| crystal | case | method | remark | result |
|---|---|---|---|---|
| SiI2OCH3/HfSi(210) (Si termination, lattice parameters b < c < a) | - | rev-vdW-DF2 | - | net Bader charge on the adsorbate -0.78 e; work function change on adsorption (one adsorbate per 1.07 nm²) 0.18 eV; highest harmonic wavenumber of the adsorbate 3040 cm-1 |
| SiClN(CH3)2 adsorbed on NiSi(111) exposing both Ni and Si atoms | - | rev-vdW-DF2 | the surface itself rearranges | net Bader charge on the adsorbate -0.40 e; work function change on adsorption (one adsorbate per 1.16 nm²) -0.59 eV; highest harmonic wavenumber of the adsorbate 3028 cm-1 |
| benzene adsorbed on fluorinated monoclinic HfO2(-111), with 18.3 F per nm² | coverage 0.76 per nm², intact | r²SCAN+rVV10 | the surface is metastable, as it has a lower form | net Bader charge on the adsorbate 0.05 e; vacuum level shift on adsorption -0.16 eV |
| (2,4-dimethylpentadienyl)(ethylcyclopentadienyl)ruthenium adsorbed on Si(100)-(2×1), with one OH and one H on each dimer, and every OH on the same side of the row | coverage 0.85 per nm², intact | r²SCAN+rVV10 | - | net Bader charge on the adsorbate 0.06 e; vacuum level shift on adsorption -0.46 eV |
| AlMe3 adsorbed on amorphous Al2O3 with 7.2 F per nm² | coverage 0.90 per nm², intact | r²SCAN+rVV10 | partly dissociated, with a bond stretched by over 18%; one small patch, and a learned potential made the glass; the surface is metastable, as it has a lower form; at best metastable, as a reacted form is lower in r2SCAN+rVV10; a bond of the surface opens | net Bader charge on the adsorbate 0.13 e; vacuum level shift on adsorption -0.80 eV |
| RuCpEt(CO)2 adsorbed on diamond(100)-(2×1), with one H on each dimer atom | coverage 0.99 per nm², intact | r²SCAN+rVV10 | - | net Bader charge on the adsorbate -0.02 e; vacuum level shift on adsorption 0.12 eV |
| Ru(EtCp)2 adsorbed on hydroxylated wurtzite ZnO(10-10), with 3.0 terminal OH, 3.0 bridging OH and 3.0 H2O per nm² | coverage 0.75 per nm², intact | r²SCAN+rVV10 | - | net Bader charge on the adsorbate 0.03 e; vacuum level shift on adsorption -0.17 eV |
| Al(CH3)2ClI adsorbed on Al-terminated θ-CuAl2(001) | - | rev-vdW-DF2 | - | net Bader charge on the adsorbate -0.87 e; work function change on adsorption (one adsorbate per 1.46 nm²) 0.19 eV; highest harmonic wavenumber of the adsorbate 3016 cm-1 |
| Al-terminated RuAl(100) slab with adsorbed cyclo[C(CHCH)CHCHCHCH] | - | rev-vdW-DF2 | - | net Bader charge on the adsorbate -1.69 e; work function change on adsorption (one adsorbate per 1.07 nm²) 0.28 eV; highest harmonic wavenumber of the adsorbate 3106 cm-1 |
| CCHCC(C)O on the (211) surface of iridium | - | rev-vdW-DF2 | - | net Bader charge on the adsorbate -1.00 e; work function change on adsorption (one adsorbate per 1.09 nm²) 0.26 eV; highest harmonic wavenumber of the adsorbate 3038 cm-1 |
| CH3CCHC adsorbed on IrAl(110) exposing both Al and Ir atoms | - | rev-vdW-DF2 | - | net Bader charge on the adsorbate -0.35 e; work function change on adsorption (one adsorbate per 1.02 nm²) -0.69 eV; highest harmonic wavenumber of the adsorbate 3041 cm-1 |
| CF3COOH adsorbed on hydroxylated anatase TiO2(001), with 4.7 terminal OH per nm² | coverage 0.78 per nm², intact | r²SCAN+rVV10 | the real surface's reconstruction is left out | net Bader charge on the adsorbate -0.03 e; vacuum level shift on adsorption 0.26 eV |
| atomic Cl adsorbed on GaAs(100)-(2×2), ending in As dimers with one H each | coverage 0.78 per nm² | r²SCAN+rVV10 | a bond of the surface opens | net Bader charge on the adsorbate -0.65 e; vacuum level shift on adsorption 0.23 eV; magnitude of the adsorbate's Hirshfeld spin moment 0.04 μB |
| HfBr4 adsorbed on the clean Co(0001) surface | coverage 1.19 per nm², intact | r²SCAN+rVV10 | - | net Bader charge on the adsorbate -0.41 e; work function change on adsorption -0.49 eV; magnitude of the adsorbate's Hirshfeld spin moment 0.29 μB |
| PH3(ads) on freestanding ML-WS2 | coverage 0.72 per nm², intact | r²SCAN+rVV10 | - | net Bader charge on the adsorbate 0.01 e; vacuum level shift on adsorption -0.09 eV |
| N2 adsorbed on TiN(111), with a full layer of NH in the places of the next N | coverage 1.08 per nm², intact | r²SCAN+rVV10 | an idealized termination | net Bader charge on the adsorbate -0.02 e; work function change on adsorption 0.03 eV |
| SiBrCH3 surface species on a TaSi2(10-12) slab with silicon termination | - | rev-vdW-DF2 | - | net Bader charge on the adsorbate -0.06 e; work function change on adsorption (one adsorbate per 1.53 nm²) -0.06 eV; highest harmonic wavenumber of the adsorbate 3031 cm-1 |
| MoO2(CH3)Cl adsorbed on Mo(110) | - | rev-vdW-DF2 | - | net Bader charge on the adsorbate -2.35 e; work function change on adsorption (one adsorbate per 1.12 nm²) -0.45 eV; highest harmonic wavenumber of the adsorbate 3008 cm-1 |
| SiCl4 adsorbed on bare Ag(111) | coverage 0.87 per nm², intact | r²SCAN+rVV10 | at best metastable, as a reacted form is lower in r2SCAN+rVV10 | net Bader charge on the adsorbate -0.03 e; work function change on adsorption -0.37 eV |
| cyclo[CH(SiCl)CHCHCHCH] on Si-terminated IrSi(011) (axes b < a < c) | - | rev-vdW-DF2 | - | net Bader charge on the adsorbate -0.01 e; work function change on adsorption (one adsorbate per 1.57 nm²) -0.41 eV; highest harmonic wavenumber of the adsorbate 3092 cm-1 |
| SiMe3(NHSiMe3) adsorbed on bare InP(110) | coverage 0.68 per nm², intact | r²SCAN+rVV10 | - | net Bader charge on the adsorbate 0.05 e; vacuum level shift on adsorption -0.87 eV |
| H* on Al-terminated Al3Ti(110) (* = surface-bound atom) | - | rev-vdW-DF2 | - | net Bader charge on the adsorbate -0.88 e; work function change on adsorption (one adsorbate per 1.4 nm²) -0.03 eV; highest harmonic wavenumber of the adsorbate 1179 cm-1 |
| (111)-oriented Al3Sc with Al(CH3CH(CH2)CH3)3Cl adsorbed on its Al/Sc-terminated surface | - | rev-vdW-DF2 | - | net Bader charge on the adsorbate -0.89 e; work function change on adsorption (one adsorbate per 2.03 nm²) 0.17 eV; highest harmonic wavenumber of the adsorbate 3002 cm-1 |
| CoCp adsorbed on Si-terminated CoSi2(111) | - | rev-vdW-DF2 | - | net Bader charge on the adsorbate 0.17 e; work function change on adsorption (one adsorbate per 1.12 nm²) -1.02 eV; highest harmonic wavenumber of the adsorbate 3151 cm-1 |
| ZrCl4 on hydroxylated β-Ga2O3(010) carrying 5.8 on-top and 5.8 bridging OH groups per square nanometre | coverage 0.73 per nm², intact | r²SCAN+rVV10 | partly dissociated, with a bond stretched by over 18%; at best metastable, as a reacted form is lower in r2SCAN+rVV10 | net Bader charge on the adsorbate -0.05 e; vacuum level shift on adsorption 1.15 eV |
| BF3 adsorbed on the clean MgO(100) surface | coverage 0.71 per nm², intact | r²SCAN+rVV10 | - | net Bader charge on the adsorbate -0.14 e; vacuum level shift on adsorption 0.71 eV |
| SiH2F adsorbed on Si-terminated tetragonal MoSi2(112) | - | rev-vdW-DF2 | - | net Bader charge on the adsorbate -0.01 e; work function change on adsorption (one adsorbate per 1.24 nm²) 0.28 eV; highest harmonic wavenumber of the adsorbate 2139 cm-1 |
| BH3 adsorbed on bare NiAl(110) | coverage 1.08 per nm², intact | r²SCAN+rVV10 | - | net Bader charge on the adsorbate -0.78 e; work function change on adsorption 0.01 eV |
| benzene adsorbed on α-cristobalite SiO2(101) with 4.9 single silanols per nm² | coverage 0.61 per nm², intact | r²SCAN+rVV10 | - | net Bader charge on the adsorbate 0.04 e; vacuum level shift on adsorption -0.19 eV |
| MeOH adsorbed on bare bixbyite In2O3(111) | coverage 0.56 per nm², intact | r²SCAN+rVV10 | - | net Bader charge on the adsorbate 0.01 e; vacuum level shift on adsorption -0.31 eV |
| CH3CNHCH2 on the (111) surface of rhodium | - | rev-vdW-DF2 | - | net Bader charge on the adsorbate -0.18 e; work function change on adsorption (one adsorbate per 1.01 nm²) -0.97 eV; highest harmonic wavenumber of the adsorbate 3279 cm-1 |
| AlFI3 surface species on an Al3Ta(110) slab with aluminum termination | - | rev-vdW-DF2 | an adsorbate has partly split; some starts fell apart, so it may be short-lived | net Bader charge on the adsorbate -1.51 e; work function change on adsorption (one adsorbate per 1.4 nm²) 0.81 eV; highest harmonic wavenumber of the adsorbate 737 cm-1 |